formula & space group & system & method & remark & smallest-magnitude principal value of the ²⁷Al hyperfine tensor [MHz] & ²⁷Al principal hyperfine constant A_ii (middle in magnitude) [MHz] & largest-magnitude principal value of the ²⁷Al hyperfine tensor [MHz] \\
\hline
wurtzite AlN & P63mc & Li on Al's site next to a vacancy of N, charge 0, spin 1/2, about Cs symmetry, nucleus: Al with 3 N at 1.84 to 1.85 Å, with the most spin, mean of 2 alike & HSE06 hybrid DFT & the isotropic part lacks core polarization & 72.9 & 73.4 & 120 \\
alpha-alumina & R3̄c & Al-site Co (CoAl), charge -2, spin 1, about C3 symmetry, nucleus: Al with 6 O at 1.90 to 1.93 Å, 2.6 Å from the atom with the most spin & HSE06 hybrid DFT & the isotropic part lacks core polarization & 0.76 & -2.21 & -2.21 \\